DFT results

formula & symmetry & method & remark & result \\
\hline
NaRuAlH6 & F-43m & r2SCAN & the crystal is unstable & mean energy to give off all its H2 -0.28 eV per molecule \\
K12Ga5Ge7H41 & Pm & r2SCAN & - & mean energy to give off all its H2 0.40 eV per molecule; mass that it can give off as H2 3.02 % \\
beta-KSiH3 & Pnma & r²SCANh & - & mean energy to give off all its H2 0.59 eV per molecule; mass that it can give off as H2 4.31 % \\
TiNiH3 & Cmcm & r2SCAN & - & mean energy to give off all its H2 0.64 eV per molecule; mass that it can give off as H2 2.76 % \\